When orthorhombic Ta<sub>3</sub>Hf<sub>2</sub>W<sub>3</sub> (Immm) is calculated with HSE06, the formation energy is 0.08 eV/atom.
We ran HSE06 on rhombohedral MgPbMn<sub>2</sub>Te<sub>4</sub> (R3m) (lattice fixed to that of MgHgMn<sub>2</sub>Te<sub>4</sub>) and found that its calculated band gap is 1.36 eV.
We ran LDA on trigonal VPt<sub>2</sub>S<sub>6</sub> (P-3m1) and found that its density of states within about 0.2 eV of the Fermi level is 0.261 states/eV per atom, its spin polarisation near the Fermi level is 70.75 % and its largest spin moment on one atom is 1.141 μB.
When cubic double perovskite CdO6Sr2W (Fm-3m, cubic) is calculated with LDA+U, the calculated smallest direct gap is 3.081 eV.
When monoclinic EuNi<sub>2</sub>In<sub>2</sub> (C2/m) is calculated with LDA+U, the density of states within about 0.2 eV of the Fermi level is 0.641 states/eV per atom, the spin polarisation near the Fermi level is 4.62 % and the largest spin moment on one atom is 6.738 μB.
We ran HSE06 on CrIr3 (Cmcm) (remark: doubtful: it includes the strain energy of another functional's geometry) and found that its formation energy is 0.07 eV/atom.
We ran HSE06 on orthorhombic Sr<sub>2</sub>LiAuIn<sub>4</sub> (Amm2) and found that its formation energy is -0.47 eV/atom.
When tetragonal Mn<sub>3</sub>PtNi<sub>4</sub> (I4/mmm) is calculated with SevenNet-0 (machine-learned potential) (remark: doubtful: it relaxed to a cell whose proportions differ from the given one's by over 8%), the bulk modulus is 156 GPa.
When tetragonal TiCo<sub>2</sub> (I4<sub>1</sub>/amd) is calculated with PET-OMat-S (machine-learned potential), the formation energy is -0.31 eV/atom.
We ran PBEsol on tetragonal CrFe<sub>5</sub>Al<sub>4</sub> (P4/mmm) (+0.75% uniaxial deformation along [001]) and found that its calculated band gap is 0.00 eV.
When monoclinic In<sub>2</sub>Ga<sub>4</sub>Te<sub>5</sub>Se (Cm) (+1.5% (010) biaxial strain) is calculated with HSE06+D3, the calculated smallest direct gap is 1.595 eV, the energy relative to the unstrained cell is 1.508 meV/atom and the mean in-plane stress, positive in tension is 0.528 GPa.
When trigonal YScCu<sub>2</sub>O<sub>4</sub> (P-3m1) (-1.2% (0001) biaxial strain) is calculated with HSE06+BSE, the binding energy of the lowest direct exciton is 0.486 eV, the energy of the lowest bright exciton is 3.505 eV and the refractive index at 589 nm with excitons is 2.382.
We ran M05 on Rb2PbCd2Se4 (C2/m) and found that its calculated band gap is 2.89 eV.
We ran SOGGA on orthorhombic Li<sub>3</sub>NbS<sub>2</sub>Se<sub>2</sub> (Cmm2) (-0.8% (100) biaxial strain) and found that its volume is 27.8 Å³/atom.
We ran DD-r2SCANH on triclinic Sn<sub>6</sub>H<sub>16</sub>O<sub>4</sub>P<sub>2</sub> (P-1) and found that its calculated smallest direct gap is 3.941 eV.
We ran r2SCAN on orthorhombic YNiCu (Pmma) (+1% (100) biaxial strain) and found that its longest distance from Y to its first shell of neighbours is 3.172 Å and its strain normal to the (100) plane is -1.203 %.